Calculated properties

With LAK on r2SCAN geometries, we obtain for an O atom (of a hydroxyl; neighbours Ga at 1.88 Å (which has 4 O), Ga at 1.95 Å (5 O); H at 1.011 Å; 1.01 Å from the defect) at interstitial H (charge +1; as a hydroxyl; nearest metals Ga at 2.3 Å, Ga at 2.5 Å, Ga at 2.5 Å, Ga at 2.9 Å and Zn at 3.0 Å) in amorphous mixed oxide of indium, gallium and zinc in the atomic proportions 2:3:1 (remark: such values missed their lab check; a learned potential made the glass; includes a lasting rearrangement of the glass) a quadrupole coupling C_Q of ¹⁷O of 5.73 MHz and a field-gradient asymmetry η of 0.29.
With LAK on r2SCAN geometries, we obtain for an O atom (bonded to 4 In; 3.84 Å from the defect) at interstitial H (charge -1; as H on metal; nearest metals In at 1.8 Å, In at 1.9 Å, In at 2.1 Å, Zn at 3.1 Å and In at 3.4 Å) in amorphous InZnO_x (In/Zn = 5/1) (remark: such values missed their lab check; a learned potential made the glass; the structure isn't a minimum in HSE06; usually not the lowest form at this charge) a quadrupole coupling C_Q of ¹⁷O of 3.17 MHz.
With HSE06 on r2SCAN geometries, we obtain for an O atom (bonded to 1 Ga and 3 Zn; 2.40 Å from the defect) at two interstitial H from a split H2 (charge 0; as one H on metal and a hydroxyl; the metals nearest to either H are Zn at 1.7 Å, Zn at 1.8 Å, Ga at 2.3 Å, Zn at 2.5 Å and In at 2.7 Å) in amorphous mixed oxide of indium, gallium and zinc in the atomic proportions 1:3:6 (remark: such values missed their lab check; a learned potential made the glass) a quadrupole coupling C_Q of ¹⁷O of -3.25 MHz.
With r2SCAN, we obtain for an O atom (bonded to 3 In; 2.77 Å from the defect) at an O vacancy holding two H (charge 0; as two H on metals; the missing O was bonded to 2 In and 2 Zn; nearest metals Zn at 2.1 Å, In at 2.3 Å, In at 2.5 Å, In at 3.0 Å and Zn at 3.3 Å) in amorphous In-Zn oxide (In:Zn = 2:1) (remark: such values missed their lab check; a learned potential made the glass; includes a lasting rearrangement of the glass) a quadrupole coupling C_Q of ¹⁷O of 4.98 MHz and a field-gradient asymmetry η of 0.86.
Calculations on an O atom (bonded to 2 In and 1 Zn; 3.52 Å from the defect) at an O vacancy holding one H (charge -1; as H on metal; the missing O was bonded to 2 In and 2 Zn; nearest metals Zn at 1.8 Å, Zn at 1.9 Å, In at 2.1 Å, In at 2.6 Å and Zn at 3.7 Å) in amorphous mixed oxide of indium, gallium and zinc in the atomic proportions 3:1:1 with HSE06 on r2SCAN geometries (remark: such values missed their lab check; a learned potential made the glass; it may ionize in a larger cell; metals trap two of the electrons, and in HSE06 such forms are almost never as stable as charge +1) yield a quadrupole coupling C_Q of ¹⁷O of 4.83 MHz.
With LAK on r2SCAN geometries, we obtain for an O atom (bonded to 1 In and 2 Ga at 1.85 to 2.07 Å) in amorphous InGaO_x (In/Ga = 1/5) (defect-free, quenched sample 6) (remark: such values missed their lab check; a learned potential made the glass) a quadrupole coupling C_Q of ¹⁷O of 5.68 MHz.
Calculations on an O atom (bonded to 2 Ga and 1 Zn; 3.18 Å from the defect) at an O vacancy holding one H (charge +1; as H on metal; the missing O was bonded to 1 Ga and 3 Zn; nearest metals Zn at 1.7 Å, Zn at 2.0 Å, Ga at 2.1 Å, Zn at 2.9 Å and Ga at 3.4 Å) in amorphous GaZnO_x (Ga/Zn = 1/1) with LAK on r2SCAN geometries (remark: such values missed their lab check; a learned potential made the glass) yield a quadrupole coupling C_Q of ¹⁷O of 5.02 MHz.
Calculations on an O atom (bonded to 1 Ga and 2 Zn; 3.67 Å from the defect) at interstitial H (charge +1; as a hydroxyl; nearest metals Zn at 2.5 Å, Ga at 2.5 Å, Ga at 2.6 Å, Zn at 2.6 Å and Ga at 2.7 Å) in amorphous mixed oxide of indium, gallium and zinc in the atomic proportions 1:4:1 with HSE06 on r2SCAN geometries (remark: such values missed their lab check; a learned potential made the glass) yield a quadrupole coupling C_Q of ¹⁷O of 5.58 MHz.